Computed values

formula, space group, case, functional, remark, result
MnCo5, P4/mmm, "(110) surface, 10.3 Å film", r2SCAN meta-GGA, doubtful, magnetization M 2.08 Bohr magnetons per atom
Sn3Ge3Si4, Cm, "P substituting for Ge (next to 1 Ge, 1 Si and 2 Sn), 1 in 9", r2SCAN meta-GGA, -, computed widest DOS gap near the Fermi level EF 0.394 eV; computed HOMO-LUMO energy gap ΔEHL 0.000 eV
Ni2AgSn, Ama2, "(100) surface, 4.4 Å film", DFT (PBEsol), -, E_surf 1.10 J m⁻²
orthorhombic GeTaV, "Pnma, no. 62", "(010) surface plane, 3.4 Å thick film", MACE-MPA-0 (machine-learned potential), -, E_surf 2.10 J m⁻²
monoclinic As₂InK₂Na, "C2/c, no. 15", "substitutional Ge impurity at the As site, substituted fraction x = 1/8", DFT (PBEsol), -, total spin moment per cell 1 μ_B; largest local spin magnetic moment μ_spin 0.303 μ_B
tetragonal ordered In₀.₅Al₀.₅P, "I-42d, no. 122", "(110) surface plane, 6.0 Å thick film", r2SCAN meta-GGA, -, E_vac − E_VBM 5.68 eV
La2AsSe, R-3m, "neutral As vacancy, 28-atom cell, from the pure elements", MACE-MPA-0 (machine-learned potential), -, E_f 4.02 eV
Zr5TaC2N4, P-6m2, -, r2SCAN meta-GGA, -, mean density of states in a window of roughly ±0.4 eV centred on EF 0.240 states/eV per atom
rhombohedral SSc₂Si, "R-3m, no. 166", "(11-20) surface plane, 5.5 Å thick film", DFT-LDA, doubtful: it includes the strain energy of another functional's geometry, E_surf 1.71 J m⁻²
scheelite-type BaMoO4, I41/a, "Gd substituting for Mo, 1 in 4", HISS, -, computed HOMO-LUMO energy gap ΔEHL 2.627 eV; total spin moment per cell 4 μ_B; largest local spin magnetic moment μ_spin 6.765 μ_B
B2NP, P-4m2, -, r2SCAN meta-GGA, -, lattice parameter a 2.904 Å; cell length c 8.169 Å; density 3.210 g cm⁻³; average nearest-neighbor distance ⟨dNN⟩ 1.751 Å; shortest nearest-neighbor distance 1.675 Å
monoclinic ordered Sc₂S₀.₅Te₂.₅, "C2/m, no. 12", -, r²SCAN+SOC, -, computed band gap 0.00 eV
rhombohedral Al₇As₃P₂Sb₂, "R3m, no. 160", "neutral interstitial Al, 56 atoms per supercell", r2SCAN meta-GGA, doubtful, total spin moment per cell 0.336 μ_B; largest local spin magnetic moment μ_spin 0.071 μ_B
tetragonal AlCu₂GaTe₄, "I-42m, no. 121", "substitutional Mn impurity at the Cu site, substituted fraction x = 1/8", r²SCAN+rVV10, "doubtful: the moment doesn't fit the electron count, so bands are partly filled on this k-mesh", total spin moment per cell 4.75 μ_B; largest local spin magnetic moment μ_spin 4.389 μ_B
Au7Ag2In2, C2/m, "(110) surface, 6.2 Å film", HSE06 hybrid DFT, -, computed band gap 0.00 eV
Li6Ac2As3P, Cm, -, PET-OMat-S (machine-learned potential), -, bulk modulus 49 GPa
In₃Se₄, -, "substitutional Pb impurity at the In site (6-fold site) in a sheet, substituted fraction x = 1/12", DFT-LDA, -, substitutional energy 0.34 eV
hexagonal H₃Pu, "P6₃/mmc, no. 194", "substitutional Hf impurity at the Pu site, substituted fraction x = 1/6", MACE-MPA-0 (machine-learned potential), not the ground state, substitutional energy 0.23 eV
tetragonal GeRh₂Zn, "P4/mmm, no. 123", "(110) surface plane, 6.4 Å thick film", DFT-LDA, -, mean density of states in a window of roughly ±0.2 eV centred on EF 0.504 states/eV per atom
tetragonal AlAs₄GaIn₂, "P-4m2, no. 115", "neutral In vacancy, 32-atom supercell, elemental reference states", DFT-LDA, doubtful: it includes the strain energy of another functional's geometry, E_f 3.52 eV
triclinic Br₆Li₂MnTl, "P-1, no. 2", "(100) surface plane, 10.4 Å thick film", DFT-LDA, "doubtful: the cells may differ in a second way, such as a distortion that only some of them made, so their differences needn't come from the stated change", conduction band minimum below the vacuum level 5.96 eV
CrB-type HfAl, Cmcm, -, r2SCAN meta-GGA, -, volume 18.7 A^3/atom
triclinic AsCs₃Fe₃Li₃S₅, "P-1, no. 2", closely spaced impurity pair, r²SCAN+rVV10, doubtful: it includes the strain energy of another functional's geometry, pair interaction energy (negative = attractive) -0.495 eV
CaY2Pd, P4/mmm, -, optB88-vdW, -, mean density of states in a window of roughly ±0.4 eV centred on EF 1.151 states/eV per atom